At the r²SCAN+rVV10 level, BiCl$_{4}$K in C2/c, monoclinic shows a nearest neighbours (Bi–Cl) of 2.61 Å and a nearest neighbours (K–Cl) of 3.09 Å.
According to r²SCAN+rVV10, AgPuH2Cl8 in P-1 has a nearest neighbours (H–Cl) of 1.30 Å, a nearest neighbours (Ag–Cl) of 2.52 Å and a nearest neighbours (Pu–Cl) of 2.56 Å.
According to r2SCAN meta-GGA, GaIr$_{4}$Nb$_{5}$ in P4/mmm, tetragonal has a nearest neighbours (Nb–Ir) of 2.77 Å and a nearest neighbours (Ga–Ga) of 2.86 Å.
At the r²SCAN+U level, CeO$_{6}$Sr$_{2}$U in P2$_{1}$/c, monoclinic shows a nearest neighbours (U–O) of 2.15 Å, a nearest neighbours (Ce–O) of 2.37 Å and a nearest neighbours (Sr–O) of 2.50 Å.
According to r2SCAN meta-GGA, B$_{6}$Ir$_{8}$Y$_{3}$ in Fmmm, orthorhombic has a nearest neighbours (Ir–B) of 2.12 Å, a nearest neighbours (Y–B) of 2.93 Å and a nearest neighbours (Y–Y) of 3.10 Å.
According to r2SCAN meta-GGA, ZrMnPd6 in P4/mmm has a nearest neighbours (Mn–Pd) of 2.78 Å, a nearest neighbours (Pd–Pd) of 2.78 Å and a nearest neighbours (Zr–Pd) of 2.80 Å.
According to r2SCAN meta-GGA, ClFOPb$_{2}$ in Cmme, orthorhombic has a nearest neighbours (Pb–O) of 2.32 Å, a nearest neighbours (Pb–F) of 2.52 Å and a nearest neighbours (Pb–Cl) of 3.14 Å.
At the r²SCAN+U+rVV10 level, Ti3PoCl7 in P3m1 shows a nearest neighbours (Ti–Cl) of 2.44 Å and a nearest neighbours (Ti–Po) of 2.82 Å.
According to r²SCAN+rVV10, Cr$_{5}$CsTe$_{8}$ in C2/m, monoclinic has a nearest neighbours (Cr–Te) of 2.70 Å and a nearest neighbours (Cs–Te) of 3.84 Å.
At the r2SCAN meta-GGA level, CaInMgSc in F-43m, cubic shows a nearest neighbours (Ca–Mg) of 3.20 Å, a nearest neighbours (Sc–In) of 3.20 Å and a nearest neighbours (Sc–Mg) of 3.20 Å.
At the r2SCAN meta-GGA level, HfMo$_{2}$Nb$_{6}$ in C2/m, monoclinic shows a nearest neighbours (Nb–Mo) of 2.71 Å and a nearest neighbours (Hf–Mo) of 2.88 Å.
According to r2SCAN meta-GGA, O$_{2}$S$_{2}$SnSr$_{2}$ in C2/m, monoclinic has a nearest neighbours (Sn–O) of 1.98 Å, a nearest neighbours (Sr–O) of 2.41 Å and a nearest neighbours (Sn–S) of 2.66 Å.
According to r2SCAN meta-GGA, Pd4Te3Se2 in C2/m has a nearest neighbours (Pd–Se) of 2.54 Å and a nearest neighbours (Pd–Te) of 2.64 Å.
According to r2SCAN meta-GGA, Au$_{2}$BaF$_{12}$ in P-43m, cubic has a nearest neighbours (Au–F) of 1.88 Å and a nearest neighbours (Ba–F) of 2.71 Å.
At the r²SCAN+rVV10 level, Br$_{8}$Ga$_{2}$Sr in C2/m, monoclinic shows a nearest neighbours (Ga–Br) of 2.31 Å and a nearest neighbours (Sr–Br) of 3.02 Å.
According to r2SCAN meta-GGA, Sc5ZrRu6 in Immm has a nearest neighbours (Sc–Ru) of 2.76 Å and a nearest neighbours (Zr–Ru) of 2.76 Å.
According to r²SCAN+U, Ca4Mg3FeSi8O24 in P1 has a nearest neighbours (Si–O) of 1.59 Å, a nearest neighbours (Mg–O) of 2.04 Å, a nearest neighbours (Fe–O) of 2.05 Å and a nearest neighbours (Ca–O) of 2.32 Å.
At the r²SCAN+U level, FeNa$_{2}$O$_{12}$P$_{3}$Sn in C2, monoclinic shows a nearest neighbours (P–O) of 1.52 Å, a nearest neighbours (Fe–O) of 1.90 Å, a nearest neighbours (Sn–O) of 2.02 Å and a nearest neighbours (Na–O) of 2.34 Å.
According to r2SCAN meta-GGA, L12 AlZr$_{3}$ has a nearest neighbours (Zr–Al) of 3.09 Å and a nearest neighbours (Zr–Zr) of 3.09 Å.
According to r²SCAN+rVV10, CaBrCl in P3m1 has a nearest neighbours (Ca–Cl) of 2.75 Å and a nearest neighbours (Ca–Br) of 2.89 Å.
At the r2SCAN meta-GGA level, Ho$_{2}$RhSi$_{3}$ in P6$_{3}$/mmc, hexagonal shows a nearest neighbours (Rh–Si) of 2.35 Å, a nearest neighbours (Si–Si) of 2.35 Å, a nearest neighbours (Ho–Rh) of 2.99 Å and a nearest neighbours (Ho–Si) of 3.01 Å.
According to r2SCAN meta-GGA, Sc6MgCo2 in Immm has a nearest neighbours (Co–Co) of 2.19 Å, a nearest neighbours (Sc–Co) of 2.46 Å and a nearest neighbours (Sc–Mg) of 2.93 Å.
At the r2SCAN meta-GGA level, NaEuGeO4 in Pnma shows a nearest neighbours (Ge–O) of 1.73 Å, a nearest neighbours (Eu–O) of 2.25 Å and a nearest neighbours (Na–O) of 2.39 Å.
At the r2SCAN meta-GGA level, Ba$_{4}$Si$_{3}$Zn in Pmm2, orthorhombic shows a nearest neighbours (Zn–Si) of 2.52 Å, a nearest neighbours (Si–Si) of 2.54 Å, a nearest neighbours (Ba–Si) of 3.41 Å and a nearest neighbours (Ba–Zn) of 3.44 Å.